Calculations on BeCd2ZnAs8 (P1) with r2SCAN yield a λ (r2SCAN, 0.1 holes/atom) of 0.96, a r2SCAN logarithmically averaged phonon energy ħω_log at a doping of 0.1 holes per atom of 10.5 meV, a r2SCAN superconducting transition temperature from anisotropic theory with 0.1 holes per atom of 8.4 K and a r2SCAN-calculated critical temperature for superconductivity at a hole doping level of 0.1 per atom of 7.7 K.
With r2SCAN, we obtain for MgGaSiAs3 (C2221, No. 20) a λ (r2SCAN, 0.1 holes/atom) of 0.70, a r2SCAN logarithmically averaged phonon energy ħω_log at a doping of 0.1 holes per atom of 13.0 meV, a r2SCAN superconducting transition temperature from anisotropic theory with 0.1 holes per atom of 5.0 K and a r2SCAN-calculated critical temperature for superconductivity at a hole doping level of 0.1 per atom of 4.7 K.
With r2SCAN, we obtain for CdSnGeAsP (P1) a λ (r2SCAN, 0.1 holes/atom) of 0.31, a r2SCAN logarithmically averaged phonon energy ħω_log at a doping of 0.1 holes per atom of 11.2 meV, a r2SCAN superconducting transition temperature from anisotropic theory with 0.1 holes per atom of 0.0 K and a r2SCAN-calculated critical temperature for superconductivity at a hole doping level of 0.1 per atom of 0.0 K.
Calculations on tungsten diselenide (P63/mmc, No. 194) with r2SCAN yield a λ (r2SCAN, 0.1 holes/atom) of 0.75, a r2SCAN logarithmically averaged phonon energy ħω_log at a doping of 0.1 holes per atom of 11.4 meV, a r2SCAN superconducting transition temperature from anisotropic theory with 0.1 holes per atom of 6.8 K and a r2SCAN-calculated critical temperature for superconductivity at a hole doping level of 0.1 per atom of 5.2 K.
Calculations on Hg2SiSe4 (Pc, No. 7) with r2SCAN yield a λ (r2SCAN, 0.1 holes/atom) of 0.73, a r2SCAN logarithmically averaged phonon energy ħω_log at a doping of 0.1 holes per atom of 6.8 meV, a r2SCAN superconducting transition temperature from anisotropic theory with 0.1 holes per atom of 2.7 K and a r2SCAN-calculated critical temperature for superconductivity at a hole doping level of 0.1 per atom of 2.6 K.